Simulation summary

clean Si-Co-Si trilayer-terminated CoSi2(111), Br atom (bonded to Ti; one of 2 alike) of intact adsorbed TiBr4, adsorbed at an areal density of 0.91/nm² | PBEsol ΔSCF on r2SCAN+rVV10 geometries (remark: its lab check passed, but had no case like this; partly dissociated, with a bond stretched by over 18%; at best metastable, as a reacted form is lower) | binding energy of the Br 3d5/2 photoemission line (zero at the Fermi level, calibrated using one measured line) 68.65 eV
amorphous HfO2 surface at a coverage of 6.7 F atoms per nm², Br atom (bonded to Hf of the surface) of reacted HBr (split into Br (on Hf) and H (on O)), adsorbed at an areal density of 0.84/nm² | r2SCAN ΔSCF on r2SCAN+rVV10 geometries (remark: its lab check passed, but had no case like this; one small patch, and a learned potential made the glass; the surface is metastable, as it has a lower form; other products may be lower) | E_B(Br 3d5/2) (adsorbate-free surface E_vac = 0, calibrated to one experimental line) 73.61 eV
bare W(110), Br atom (bonded to 3 W of the surface; one of 2 alike) of reacted Br2 (split into 2 × Br (on W)), coverage 0.88 per nm² | PBEsol ΔSCF on r2SCAN+rVV10 geometries (remark: its lab check passed, but had no case like this; other products may be lower) | binding energy of the Br 3d5/2 photoemission line (zero at the Fermi level, calibrated using one measured line) 69.89 eV
wurtzite ZnO(10-10) face after fluorination to 11.9 F atoms per nm², Br atom (bonded to 2 Zn of the surface; accepting an H bond from O) of reacted HBr (split into Br (on Zn) and H (on O)), adsorbed at an areal density of 0.75/nm² | HSE06 ΔSCF on r2SCAN+rVV10 geometries (remark: its lab check passed, but had no case like this; the surface is metastable, as it has a lower form; other products may be lower) | E_B(Br 3d5/2) (adsorbate-free surface E_vac = 0, calibrated to one experimental line) 75.51 eV
Ir(111) surface with a 1/4 ML (2×2) oxygen overlayer in fcc hollow sites, Br atom (in Br2Si; bonded to Si) of reacted SiBr4 (split into Br2Si (on Ir and O) and 2 × Br (on Ir)), adsorbed at an areal density of 0.98/nm² | r2SCAN ΔSCF on r2SCAN+rVV10 geometries (remark: its lab check passed, but had no case like this; other products may be lower) | binding energy of the Br 3d5/2 photoemission line (zero at the Fermi level, calibrated using one measured line) 68.83 eV